With r²SCAN, we obtain for a Bi dopant on a Te site (Bi_Te) in Cu4 Te4 Ti1 (I-42m, No. 121) (1/16 substitution) (remark: doubtful) a M_tot per cell of 0.333 μ_B and a largest on-site spin moment of 0.149 μ_B.
Calculations on an Al dopant on a Zn site (Al_Zn) in Cs2 F6 Mn1 Zn1 (Fm-3m, No. 225) (1/4 substitution) with PBEsol (remark: doubtful: the moment doesn't fit the electron count, so bands are partly filled on this k-mesh) yield a M_tot per cell of 20.39 μ_B and a largest on-site spin moment of 4.386 μ_B.
With vdW-DF2, we obtain for an As dopant on a Te site (As_Te) in Mo2 S5 Te1 W1 (P3m1, No. 156) (1/7 substitution) (remark: doubtful: the moment doesn't fit the electron count, so bands are partly filled on this k-mesh) a M_tot per cell of 0.566 μ_B and a largest on-site spin moment of 0.038 μ_B.
With LDA, we obtain for Sb substituting for Po in NaLiPo (P4/nmm) (1 in 8) (remark: doubtful) a M_tot per cell of 0.002 μ_B and a largest on-site spin moment of 0.001 μ_B.
Calculations on Na substituting for Sr in SrY2O4 (I41/amd) (1 in 4) with SCAN+rVV10 yield a M_tot per cell of 1 μ_B and a largest on-site spin moment of 0.095 μ_B.
With PBEsol, we obtain for an Al dopant on a Hg site (Al_Hg) in Hg1 Rb6 S4 (P63mc, No. 186) (1/4 substitution) (remark: doubtful: the moment doesn't fit the electron count, so bands are partly filled on this k-mesh) a M_tot per cell of 0.556 μ_B and a largest on-site spin moment of 0.012 μ_B.
With r²SCAN, we obtain for a F dopant on an O site (F_O) (next to 2 Fe and 2 Ti) in iron dititanate (P-1, No. 2) (1/20 substitution) a M_tot per cell of 1 μ_B and a largest on-site spin moment of 3.578 μ_B.
With PBEsol, we obtain for a neutral vacancy on the Ga sublattice (V_Ga) (site 1 of 2) in Ga2 Mn1 S3 Te1 (P1, No. 1) (supercell size: 35 atoms) a M_tot per cell of 24 μ_B and a largest on-site spin moment of 4.108 μ_B.
With PBEsol, we obtain for a neutral vanadium-on-Se antisite in a sheet of vanadium diselenide (supercell size: 36 atoms) a M_tot per cell of 4.903 μ_B and a largest on-site spin moment of 0.631 μ_B.
Calculations on a Pt dopant on an Ag site (Pt_Ag) in Ag1 Ga1 Mg2 Se4 (I-42m, No. 121) (1/8 substitution) with HLE17 yield a M_tot per cell of 0.996 μ_B and a largest on-site spin moment of 0.558 μ_B.
With r²SCAN, we obtain for a Zn dopant on a Cu site (Zn_Cu) in copper(III) fluoride (P6322, No. 182) (1/6 substitution) a M_tot per cell of 1 μ_B and a largest on-site spin moment of 1.129 μ_B.
With r²SCAN, we obtain for a neutral Mn-on-Fe antisite in Mn2FeTaO6 (R3) (40-atom cell) a M_tot per cell of 21 μ_B and a largest on-site spin moment of 4.265 μ_B.
With r2SCAN+rVV10, we obtain for a Fe dopant on a Pt site (Fe_Pt) in CaF2-type platinum dialuminide (1/16 substitution) (remark: doubtful) a M_tot per cell of 2.279 μ_B.
Calculations on a Nb dopant on a Si site (Nb_Si) in magnesium orthosilicate (Cmc21, No. 36) (1/6 substitution) with r2SCAN+rVV10 yield a M_tot per cell of 1 μ_B and a largest on-site spin moment of 0.457 μ_B.
With WC, we obtain for Pb substituting for Al in BeGaAlSe4 (I-4) (1 in 8) (remark: doubtful: the moment doesn't fit the electron count, so bands are partly filled on this k-mesh) a M_tot per cell of 0.717 μ_B and a largest on-site spin moment of 0.073 μ_B.
Calculations on Gd substituting for La (site 1 of 2) in La2W2O9 (P-1) (1 in 4) with SCAN+rVV10 yield a M_tot per cell of 7 μ_B and a largest on-site spin moment of 6.825 μ_B.